Q: What does PET-OMat-S (machine-learned potential) give for Al3Sb in I4/mmm?
A: The elastic tensor component C11 is 66.26 GPa, the elastic tensor component C12 is 74.47 GPa, the elastic tensor component C13 is 39.44 GPa, the elastic tensor component C33 is 63.31 GPa and the elastic tensor component C44 is -1.34 GPa.

Q: What does SevenNet-l3i5 (machine-learned potential) give for PbNbO3 in I4/m (remark: doubtful: it relaxed to a cell whose proportions differ from the given one's by over 8%)?
A: The elastic tensor component C11 is 19.71 GPa, the elastic tensor component C12 is 16.89 GPa, the elastic tensor component C13 is 18.35 GPa, the elastic tensor component C33 is 96.67 GPa and the elastic tensor component C44 is 17.07 GPa.

Q: What does MACE-MPA-0 (machine-learned potential) give for CaTa2Pb2 in P4/nmm?
A: The elastic tensor component C11 is 62.32 GPa, the elastic tensor component C12 is 109.9 GPa, the elastic tensor component C13 is 61.69 GPa, the elastic tensor component C33 is 152.3 GPa and the elastic tensor component C44 is 42.11 GPa.

Q: What does PET-OMat-S (machine-learned potential) give for Cu2Co3Ni3 in R-3m?
A: The elastic tensor component C11 is 312.7 GPa, the elastic tensor component C12 is 146.4 GPa, the elastic tensor component C13 is 91.70 GPa, the elastic tensor component C33 is 367.3 GPa and the elastic tensor component C44 is 31.98 GPa.

Q: What does PBE+D3(BJ) give for ZnSnO2 in I4mm?
A: The elastic tensor component C11 is 112.2 GPa, the elastic tensor component C12 is 117.2 GPa, the elastic tensor component C13 is 51.93 GPa, the elastic tensor component C33 is 150.8 GPa and the elastic tensor component C44 is 21.85 GPa.

Task: estimate the SevenNet-0 (machine-learned potential) result for Ni4Au5Sn3 in P3m1 (remark: doubtful: it relaxed to a cell whose proportions differ from the given one's by over 8%).
Answer: elastic tensor component C11 137.8 GPa, elastic tensor component C12 136.3 GPa, elastic tensor component C13 89.12 GPa, elastic tensor component C33 72.97 GPa and elastic tensor component C44 8.72 GPa

Task: estimate the DFT-PBE result for body-centered cubic Ru (remark: doubtful: the cell is unstable against strain in DFT).
Answer: elastic tensor component C11 50.01 GPa, elastic tensor component C12 399.0 GPa and elastic tensor component C44 175.0 GPa

Task: estimate the PET-OMat-S (machine-learned potential) result for Hg3Bi in Fm-3m.
Answer: elastic tensor component C11 34.17 GPa, elastic tensor component C12 37.54 GPa and elastic tensor component C44 -7.80 GPa

Task: estimate the SevenNet-0 (machine-learned potential) result for In2TeO in R-3m.
Answer: elastic tensor component C11 27.95 GPa, elastic tensor component C12 110.7 GPa, elastic tensor component C13 40.46 GPa, elastic tensor component C33 58.51 GPa and elastic tensor component C44 21.44 GPa

Task: estimate the PET-OMat-S (machine-learned potential) result for CaIn in Pm-3m.
Answer: elastic tensor component C11 28.07 GPa, elastic tensor component C12 34.44 GPa and elastic tensor component C44 34.09 GPa

Q: What does PET-MAD-S 1.6 (machine-learned potential) give for SrSn2 in P6/mmm?
A: The elastic tensor component C11 is 53.52 GPa, the elastic tensor component C12 is 55.39 GPa, the elastic tensor component C13 is 16.86 GPa, the elastic tensor component C33 is 42.74 GPa and the elastic tensor component C44 is 17.26 GPa.

Q: What does PET-MAD-S 1.6 (machine-learned potential) give for Na2CdGe in F-43m (lattice fixed to that of Na2CdPb)?
A: The elastic tensor component C11 is 30.71 GPa, the elastic tensor component C12 is 15.95 GPa and the elastic tensor component C44 is -3.92 GPa.

Task: estimate the MACE-MPA-0 (machine-learned potential) result for LiLaAu4Ge4 in P4mm.
Answer: elastic tensor component C11 95.69 GPa, elastic tensor component C12 47.14 GPa, elastic tensor component C13 63.44 GPa, elastic tensor component C33 92.20 GPa and elastic tensor component C44 -36.01 GPa

Q: What does DFT-PBEsol give for YTlTe2 in I4/mcm (remark: doubtful: the cell is unstable against strain in DFT)?
A: The elastic tensor component C11 is 33.86 GPa, the elastic tensor component C12 is 7.12 GPa, the elastic tensor component C13 is 13.80 GPa, the elastic tensor component C33 is 71.19 GPa and the elastic tensor component C44 is -40.55 GPa.

Task: estimate the SevenNet-l3i5 (machine-learned potential) result for ZnY6Ag in P-6m2.
Answer: elastic tensor component C11 49.44 GPa, elastic tensor component C12 45.07 GPa, elastic tensor component C13 41.07 GPa, elastic tensor component C33 61.79 GPa and elastic tensor component C44 -10.07 GPa

Task: estimate the PET-OMat-S (machine-learned potential) result for Sc2AlBi3 in P-6m2 (remark: doubtful: it relaxed to a cell whose proportions differ from the given one's by over 8%).
Answer: elastic tensor component C11 52.10 GPa, elastic tensor component C12 38.59 GPa, elastic tensor component C13 46.05 GPa, elastic tensor component C33 59.33 GPa and elastic tensor component C44 -16.67 GPa